Computed values

An iron dopant on a silicon site (FeSi) in 3C-silicon carbide [F$\bar{4}$3m, cubic] (defect conc. 1E20/cm3, q = -1, 5 unpaired e⁻, excl. free-carrier scattering) was studied in r2SCAN + T-matrix and Boltzmann transport (remark: this method missed its lab check on dopants that give free carriers; the defect's scattering is probably a little low; leaves out scattering by the defect's spin or reorientation; may not be converged in the phonon mesh), where its κ$_{lat}$ at 300 K with boundary scattering (L = 20 nm) equals 30.0 W/mK, its κ$_{lat}$ at 300 K with boundary scattering (L = 100 nm) equals 66.4 W/mK and its κ$_{lat}$ at 300 K with boundary scattering (L = 1000 nm) equals 120 W/mK.